wurtzite gallium nitride, V$_\text{Ga}$-F$_\text{N}$ associate, charge +2, spin 3/2, about Cs symmetry, nucleus: Ga with 4 N at 1.93 to 1.94 Å, 1.93 Å from the atom with the most spin, mean of 2 alike, the lower in isotropic coupling's size of 2 such | PBEsol on HSE06 geometries (remark: a state with opposed spins is lower; the ground state is unsure; the isotropic part lacks core polarization) | A$_{iso}$(⁶⁹Ga): -31.2 MHz | ⁶⁹Ga anisotropic hyperfine parameter b (A∥ = a + 2b): -0.77 MHz
supported Mo_4 cluster on a single layer of MoS$_{2}$, unreacted with the surface | GGA-PBEsol (remark: the same calculation in r2SCAN+rVV10 missed its lab check; rests on an intact structure that is metastable against reacting with the surface; the flat form isn't level) | energy of the heaped or upright form less the flat-lying form: -0.76 eV
amorphous In-Ga-Zn oxide (In:Ga:Zn = 1:1:2), O atom (bonded to 2 In and 2 Zn; 3.20 Å from the defect) at an O vacancy holding one H (charge +1; as H on metal; the missing O was bonded to 2 In and 2 Zn; nearest metals In at 1.9 Å, Zn at 2.5 Å, In at 2.6 Å, Zn at 3.0 Å and Zn at 3.4 Å) | LAK on r2SCAN geometries (remark: such values missed their lab check; a learned potential made the glass) | ¹⁷O C_Q: -0.78 MHz
the gas-phase dissociation RhOBr2⁻ → RhBr2⁻ + O | ωB97M-V//ωB97X-D3(BJ) (remark: not checked against measurements; unsure, as CCSD(T) disagrees) | ΔE$_{diss}$(0 K): 3.34 eV
clean Ge(111)-(2×2) with adatoms, neutral C atom on Ge's site, 1.66 nm² cell | r2SCAN+rVV10 (remark: this method missed its lab check) | segregation energy from the sixth atomic layer to an adatom's place (negative if favourable): 1.35 eV | segregation energy from the sixth atomic layer to the top atomic layer (a site that bears an adatom) (negative if favourable): 0.59 eV | segregation energy from the sixth atomic layer to the top atomic layer (a threefold site) (negative if favourable): -0.19 eV | subsurface segregation energy from layer 6 to layer 2, negative if favored: -0.40 eV | E$_{seg}$(6→3), negative = favourable: -0.16 eV
bare Mo(110), surface Mo atom (bonded to 10 Mo, and to C and Ga of the adsorbate; 0.1 Å above the adsorbate-free surface's top heavy atom; one of 2 alike) beside the adsorbed product of the step GaMe3 → GaMe2* + Me*, coverage 0.89 per nm² | PBEsol ΔSCF on r2SCAN+rVV10 geometries (remark: its lab check passed, but had no case like this; the product may have lower forms) | Mo 3d5/2 core-electron binding energy (CEBE) from E$_{F}$ on a scale anchored to one measured line: 227.78 eV | ΔBE(Mo 3d5/2) vs. the substrate peak: -0.12 eV
monoclinic ordered Hf$_{0.5}$Zr$_{0.5}$O$_{2}$ [Pc], V$_\text{O}$-Si$_\text{Hf}$ associate, polar orthorhombic phase, Hf and Zr in alternate (001) planes, charge 0, on the O site with 2 Hf at 2.04 to 2.13 Å and 1 Zr at 2.17 Å, atom: Si with 3 O at 1.69 to 1.84 Å and 1 Hf at 2.92 Å, part of the defect | PBEsol ΔSCF on r2SCAN geometries (remark: such values missed their lab check; the frozen core may make Si's shifts 10 to 20% too large) | Si 2p binding energy minus that of silicon substituting for hafnium in charge state 0: -1.29 eV
gaseous Al(NEt2), name: (diethylamido)aluminium | ωB97M-V//ωB97X-D3(BJ) | spin multiplicity of the ground state: 1
Lu-doped monoclinic Hf$_{0.5}$Zr$_{0.5}$O$_{2}$ (P21/c) with Lu on 6.25% of cation sites and charge-compensating vacancies on 1.56% of O sites, clamped to the polar phase's (111) plane at +2% biaxial strain, in its own lowest orientation, one quasi-random Hf15Zr15Lu2O63 cell | HSE06 on r2SCAN+rVV10 geometries (remark: not checked against measurements) | calculated energy band gap (counting any defect levels): 5.05 eV
tetragonal rutile tin dioxide, Ru$_\text{Sn}$ | DD-RSH-CAM | zero-phonon transition energy for hole capture by the q = 0 defect: 2.14 eV | reorganisation energy λ for hole capture by a centre of charge 0: 0.74 eV | ⟨ħω⟩ (h⁺ capture, initial q = 0): 77 meV | Huang–Rhys factor S (lower bound, hole capture, q = 0): 9.6 | ΔE$_{b}$ (classical, nonradiative hole capture, q = 0): 0.67 eV | emission maximum assuming radiative hole capture by a center of charge 0: 1.40 eV
SiMe3(OH) adsorbed on hydroxylated α-Al2O3(0001), with 15.3 bridging OH per nm², coverage 0.73 per nm², intact | r2SCAN+rVV10 | E$_{def}$(surface): 0.08 eV | adsorbate strain energy (distortion/interaction analysis): 0.07 eV | adsorbate-slab interaction energy, excluding deformation energies: -1.09 eV | nonlocal dispersion contribution to the adsorption energy: -0.30 eV
m-hafnium oxide, F$_\text{i}$-C$_\text{O}$ associate, charge 0, spin 1/2, on the O site with 3 Hf at a mean 2.08 Å, about C1 symmetry, nucleus: F with 3 Hf at 2.17 to 2.45 Å and 1 O at 2.48 Å, part of the defect, 2.53 Å from the atom with the most spin | HSE06 (remark: a lower, rearranged state exists) | atomic spin population (Voronoi partitioning): 0.028 electrons | atomic s spin population ρ$_{s}$ (PAW sphere): 0.002 electrons | local p-channel spin population (PAW-sphere projection): 0.014 electrons
gas-phase reaction Se(NEt2)2 → Se(NEt2) + NEt2 | PBE0-D3(BJ) | Se-N internuclear distance to the outgoing ligand in the undissociated reactant: 1.853 Å | Σ(Wiberg-Mayer bond orders) to the leaving ligand: 0.90 | relaxed force constant of the dissociating bond: 245 N/m | net Bader charge on the leaving group in the reactant: -0.35 e | vertical electronic dissociation energy (unrelaxed fragments): 203 kJ mol⁻¹
Cu (111), bare, RuO4 adsorbed on a full inhibitor layer of 1,3-dimethylimidazol-2-ylidene (bound by IMe → C5H7N2* + ½ H2; 3.4 per nm²), less one molecule per cell,, 1.48 nm² cell, gas at 10 Pa | transition-state theory on r2SCAN+rVV10 (remark: not checked against measurements; the inhibitors move aside, over an unknown barrier; with estimated vibrations) | log10(θ) at adsorption-desorption equilibrium for the intact molecule, 250 °C, reactions ignored: 0.0
gaseous ZrS⁺, doublet, cation of: zirconium monosulfide | ωB97X-D3(BJ) | ZPVE: 0.038 eV | ω$_{e}$: 617 1/cm
dissociative electron attachment to gas-phase CHBrI$_{2}$ yielding CBrI$_{2}$⁻ + H | r2SCAN-D4//ωB97X-D3(BJ) (remark: not checked against measurements) | 0 K thermochemical limit for the reaction: 1.29 eV
polar orthorhombic (Pca2_1) Hf$_{0.5}$Zr$_{0.5}$O$_{2}$, Al on 12.5% of cation sites, Ce on 6.25% of cation sites, compensating O vacancies on 3.12% of O sites, stress-free, one quasi-random Hf13Zr13Al4Ce2O62 cell | LDA (remark: not checked against measurements) | average high-frequency dielectric constant ε$_{∞}$: 5.28
gas-phase dissociative ionization e⁻ + ZnMe2(py) → ZnMe2⁺ + pyridine + 2 e⁻, py: pyridine | r2SCAN-D4//ωB97X-D3(BJ) (remark: not checked against measurements) | 0 K thermochemical limit for the reaction: 9.15 eV
ClF3 adsorbed on bare C54-TiSi2(001), coverage 0.64 per nm², reacted: split into Cl (on Ti) and 3 × F (on Ti), 3 Cl-F bonds opened | r2SCAN+rVV10 (remark: not checked against measurements; the thin slab distorts; the surface is metastable, as it has a lower form) | adsorption energy with surface reaction, referenced to the gas-phase molecule (exothermic negative): -15.04 eV
the gas-phase ion-pair formation e⁻ + WF4Cl → WF3Cl⁺ + F⁻ + e⁻ | ωB97M-V//ωB97X-D3(BJ) (remark: not checked against measurements) | 0 K thermochemical limit for the reaction: 10.08 eV
reaction of SiCl(CH$_{3}$)$_{3}$ with SiH$_{4}$ to form CH$_{3}$Si(CH$_{3}$)$_{2}$SiH$_{3}$ and HCl in the gas phase | transition-state theory with Eckart tunneling on PW6B95-D3(BJ)//ωB97X-D3(BJ) (remark: not checked against measurements) | log₁₀ of the second-order rate constant (cm³ molecule⁻¹ s⁻¹) in the infinite-pressure limit at 100 °C: -45.9 | log₁₀ of the second-order rate constant (cm³ molecule⁻¹ s⁻¹) in the infinite-pressure limit at 200 °C: -38.8 | log₁₀ of the second-order rate constant (cm³ molecule⁻¹ s⁻¹) in the infinite-pressure limit at 300 °C: -34.2 | log₁₀ of the second-order rate constant (cm³ molecule⁻¹ s⁻¹) in the infinite-pressure limit at 400 °C: -30.9
gas-phase reaction Sr(OAc)2 → Sr(OAc) + OAc | PBE0-D3(BJ) (remark: not checked against measurements) | BDE at 298 K: 507.3 kJ mol⁻¹ | reaction entropy change at 298 K, 1 bar: 175 J/(mol K)
cyclo[CH(CH(CH3)2)CH2CH2CH(CH3)CH2CH2] adsorbed on Ru(10-11) | optB88-vdW//rev-vdW-DF2 (remark: the same calculation in rev-vdW-DF2 missed its lab check on binding energies) | ΔG$_{ads}$ (harmonic approximation, 200 °C, 10 Pa): -0.19 eV | ΔG$_{ads}$ (harmonic approximation, 300 °C, 10 Pa): 0.07 eV | ΔG$_{ads}$ (harmonic approximation, 400 °C, 10 Pa): 0.33 eV
SiCl$_{3}$OH on tetragonal MoSi$_{2}$(112) with Si termination | RPBE//rev-vdW-DF2 (remark: the same calculation in rev-vdW-DF2 missed its lab check) | adsorption energy ΔE$_{ads}$ (exothermic negative): 0.11 eV | reaction energy of formation from gaseous H$_{2}$O, SiH$_{4}$, HCl and H$_{2}$: -2.72 eV
scandium-doped wurtzite GaN (33.3% of cation sites), stress-free, one quasi-random Ga32Sc16N48 cell | GGA-PBEsol | a-axis lattice constant: 3.299 Å | cell length c: 5.192 Å
reaction AlH2(Cp)* → AlH2* + (Cp)* on Al/Ir-terminated IrAl(110) | harmonic transition-state theory on r2SCAN+rVV10//rev-vdW-DF2 (remark: the same calculation in rev-vdW-DF2 missed its lab check on barriers; the barrier may be far too high, as the path may not begin at the reactant's lowest pose) | log10 of the reaction probability per gas-surface collision at 300 °C: 0.0
amorphous In-Ga-Zn oxide (In:Ga:Zn = 3:1:1), O atom (bonded to 4 In; 3.27 Å from the defect) at an O vacancy (charge 0; the missing O was bonded to 3 In; nearest metals In at 1.7 Å, In at 2.0 Å, In at 2.6 Å, Zn at 3.3 Å and In at 3.6 Å) | r²SCAN (remark: not checked against measurements; a learned potential made the glass; with the core hole its sign may differ) | initial-state oxygen 1s core-electron binding energy minus its mean value in the film without defects: 0.24 eV | initial-state O 1s core-level shift (CLS) from the same atom's binding energy in the pristine structure: -0.01 eV
gaseous Hf(OEt)2, name: diethoxohafnium | ωB97M-V//ωB97X-D3(BJ) | Hf 5d contribution to the orbital occupied by the extra electron at the optimized anion geometry: 96 % | root-mean-square orbital radius r$_{rms}$ of the excess electron (relaxed anion): 1.6 Å
1.56 at.% N-substituted Ge (Fd-3m, impurity density 6.8×10²⁰ cm⁻³), periodic array of neutral dopants, at the undoped r2SCAN lattice, no spin-orbit coupling, conduction band edge taken at L | r²SCAN (remark: not checked against measurements) | calculated centre of gravity of the impurity band in the band gap above the top of the valence band: 0.24 eV | calculated lower edge of the in-gap impurity band relative to the VBM: -0.21 eV | calculated in-gap impurity band top (VBM = 0): 0.41 eV | in-gap impurity band (IB) occupancy: 50 % | degree of localisation on N of the impurity band in the gap: 10 % | fraction of the in-gap impurity band localized on the nearest neighbors of N: 27 %
cubic aluminum antimonide (AlSb) [F$\bar{4}$3m], H$_\text{i}$ | r2SCAN+rVV10 | QTAIM charge of the H atom with the defect in the +1 charge state: -0.57 e | QTAIM charge of the H atom with the defect in the -1 charge state: -0.84 e
monoclinic LiSn [P2/m], r2SCAN structure, axes b < a < c | HSE06 + Boltzmann transport with a constant mean free path (remark: not checked against measurements) | three-axis average of the transverse orbital MR at a field-mean free path product of 100 T nm: 3.1 % | three-axis average of the transverse orbital MR at a field-mean free path product of 1000 T nm: 56 % | three-axis-averaged longitudinal orbital magnetoresistance at Bλ = 100 T·nm: 1.5 % | three-axis-averaged longitudinal orbital magnetoresistance at Bλ = 1000 T·nm: 29 %
NH$_{2}$/NH-terminated β-Si$_{3}$N$_{4}$(0001) (6.0 NH$_{2}$ nm⁻², 6.0 NH nm⁻²), reaction N-H* + Ru(EtCp)(dmpd) → N-Ru(EtCp)* + Hdmpd (first ligand exchange; dmpd = 2,4-dimethylpentadienyl), 1.50 nm² cell | transition-state theory on ωB97M-V//r2SCAN+rVV10 (remark: r2SCAN+rVV10 missed its lab check on barriers; the products lie above the transition state) | log₁₀ of the first-order rate constant for reaction from the adsorbed state, in s⁻¹, at 100 °C: -14.2 | log₁₀ of the first-order rate constant for reaction from the adsorbed state, in s⁻¹, at 200 °C: -8.5 | log₁₀ of the first-order rate constant for reaction from the adsorbed state, in s⁻¹, at 300 °C: -4.8 | log₁₀ of the first-order rate constant for reaction from the adsorbed state, in s⁻¹, at 400 °C: -2.2